Calculated properties

crystal, symmetry, method, remark, hole mass (harmonic mean over directions) [m_e]
Li2GeMoN4, "I-4, no. 82", DFT (PBEsol), doubtful, 1.283